Within strained cells' stresses (r2SCAN), AlCu2InSSe3 (P1, no. 1) is found to have a longitudinal modulus, as AMSET was given it of 106 GPa. CuAlSeS (I212121) (temperature: 600, carriers: holes, doping: 19) was studied in r2SCAN meta-GGA, where its longitudinal modulus, as AMSET was given it equals 127 GPa.